Simulation summary

| compound | symmetry | case | theory | result |
|---|---|---|---|---|
| Al2Te3 | #109 | under uniaxial strain of +3.6% in the [110] direction, other dimensions fixed | CHGNet 0.3.0+D3(BJ) (machine-learned potential) | total energy per atom referenced to zero strain 3.295 meV per atom; uniaxial normal stress (compression negative) 0.948 GPa |
| Hf4GaO8 | #216 | under biaxial strain of -1.5% in the (001) plane, other dimensions fixed | CHGNet 0.3.0 (machine-learned potential) | total energy per atom referenced to zero strain 3.116 meV per atom; average in-plane normal stress (+ tensile, − compressive) -2.206 GPa |
| Zr3Co2Cu | #123 | under biaxial strain of +1% in the (001) plane, other dimensions fixed | EAM (force field) | total energy per atom referenced to zero strain 2.686 meV per atom; average in-plane normal stress (+ tensile, − compressive) 2.480 GPa |
| La4Bi3Te | #13 | +1% (100) biaxial strain | MACE-MPA-0 (machine-learned potential) | total energy per atom referenced to zero strain 1.624 meV per atom; average in-plane normal stress (+ tensile, − compressive) 0.710 GPa |
| Ga5Al3As8 | #160 | +1% [11-20] uniaxial strain | PET-MAD-S 1.6 (machine-learned potential) | total energy per atom referenced to zero strain 0.725 meV per atom; uniaxial normal stress (compression negative) 1.023 GPa |
| ZnO2 | #205 | under uniaxial strain of +3% in the [111] direction, other dimensions fixed | GGA-PBEsol | total energy per atom referenced to zero strain 6.040 meV per atom; uniaxial normal stress (compression negative) 7.188 GPa |
| ZrTi3Ge2 | #42 | +1.6% [100] uniaxial strain | SevenNet-0 (machine-learned potential) | total energy per atom referenced to zero strain 1.432 meV per atom; uniaxial normal stress (compression negative) 1.583 GPa |
| Zr4Co3NiSi4 | #6 | [010], [001] shear strain component = +2.25% | PET-MAD-S 1.6 (machine-learned potential) | total energy per atom referenced to zero strain 2.391 meV per atom; shear stress τ 2.330 GPa |
| MoSi2-type Ti2Pd | - | +0.5% [001] uniaxial strain | PET-OMat-S (machine-learned potential) | total energy per atom referenced to zero strain 0.107 meV per atom; uniaxial normal stress (compression negative) 0.391 GPa |
| tetradymite-type Sb2SeTe2 | R-3m | -3% biaxial strain in the (11-20) plane, other dimensions held | r2SCAN+D3(BJ) | total energy per atom referenced to zero strain 15.73 meV per atom; average in-plane normal stress (+ tensile, − compressive) -2.975 GPa |
| LuAlB2O6 | R-3 | +0.8% biaxial strain in the (0001) plane | MACE-MPA-0 (machine-learned potential) | total energy per atom referenced to zero strain 1.668 meV per atom; average in-plane normal stress (+ tensile, − compressive) 3.472 GPa |
| Sr3Mg2Ag2Bi4 | #164 | +2.4% (0001) biaxial strain | GGA-PBEsol | total energy per atom referenced to zero strain 10.51 meV per atom; average in-plane normal stress (+ tensile, − compressive) 2.230 GPa |